Simulation summary

formula	system	functional	remark	result
self-trapped holes (a peroxide at charge +2) in amorphous In2O3	on atoms within a few Å of an O site at the top of the valence band, originally bonded to In at 2.14 Å, In at 2.21 Å, In at 2.31 Å, In at 2.31 Å	HSE06 (relaxed in HSE06)	a learned potential made the glass; not checked against measurements, and a related check on crystals missed; one site in one model	effective correlation energy U_eff -0.36 eV
H interstitial in amorphous InGaZnO4 (cooling rate 3 K/ps)	mean over samples	r²SCAN	a learned potential made the glass; the activation energy is too high, to judge by measurements	long-range migration barrier from the lowest-energy site, charge state +1 1.27 eV